Simulation summary

DFT (PBEsol) run on Al4AsP3 (P-43m), neutral As interstitial, 32-atom cell, from the pure elements finished: defect formation energy = 3.51 eV
r²SCAN+SOC run on W4Mo3 (I4/mmm), neutral W vacancy (next to 8 Mo), 35-atom cell, W-rich (remark: doubtful: it includes the strain energy of another functional's geometry) finished: defect formation energy = 3.29 eV
DFT (PBEsol) run on ordered PbHf0.5Ti0.5O3 (#99), Va_O^0 (next to 1 Hf and 1 Ti), 30-atom supercell, referenced to the pure elements finished: defect formation energy = 5.04 eV
SevenNet-0 (machine-learned potential) run on ordered Ge0.3Si0.7 (#44), Va_Ge^0 (site 1 of 2), in the silicon-rich limit, using a cell of 30 atoms finished: defect formation energy = 2.42 eV
PET-OMat-S (machine-learned potential) run on RuAl (#166), Va_Al^0, Ru-rich chemical potentials, 32 atoms per supercell, biaxial ε∥ = -1.5% in (111) finished: defect formation energy = 2.51 eV
PET-OMAD-S (machine-learned potential) run on ordered Ba0.5Sr0.5Pd2As2 (#12), Va_As^0 (site 2 of 2), 30-atom supercell, referenced to the pure elements finished: defect formation energy = 1.74 eV
PET-OMat-S (machine-learned potential) run on ordered In0.75Al0.25P0.25As0.75 (#156), Al_P^0, 32-atom supercell, referenced to the pure elements finished: defect formation energy = 2.58 eV
BLYP+D3(BJ) run on body-centered tetragonal ZnO, O_i^0, O-rich chemical potentials, 32 atoms per supercell, biaxial ε∥ = +3% in (001) (remark: doubtful: it includes the strain energy of another functional's geometry) finished: defect formation energy = 0.91 eV
optB88-vdW run on TiTaSi2 (P-6m2), neutral Ta-on-Ti antisite, 36-atom cell, from the pure elements (remark: doubtful: it includes the strain energy of another functional's geometry) finished: defect formation energy = 0.43 eV
rev-vdW-DF2 run on NbW2MoS8 (P3m1), neutral S vacancy (site 5 of 8), 36-atom cell, from the pure elements finished: defect formation energy = 3.31 eV
DFT (PBE) run on YGaAl2N4 (P-42m), neutral Y vacancy, 32-atom cell, from the pure elements finished: defect formation energy = 7.52 eV
DFT (PBEsol) run on Cd2HgSeTe2 (#156), Hg_Se^0, 24-atom supercell, referenced to the pure elements finished: defect formation energy = 2.52 eV
PET-OMat-S (machine-learned potential) run on ordered Si0.5Ge0.25Sn0.25 (#25), Ge_i^0, 32-atom supercell, referenced to the pure elements finished: defect formation energy = 2.51 eV
PBE+D3(BJ) run on ordered W0.75Mo0.25STe (#6), Va_S^0 (site 4 of 4), 24-atom supercell, referenced to the pure elements finished: defect formation energy = 3.61 eV
PET-OMat-S (machine-learned potential) run on Al2CTe (R3m), neutral H interstitial, 28-atom cell, from the pure elements finished: defect formation energy = -0.26 eV
MACE-MPA-0 (machine-learned potential) run on SnSi5C6 (P3m1), neutral Si vacancy (site 1 of 5), 48-atom cell, from the pure elements finished: defect formation energy = 6.17 eV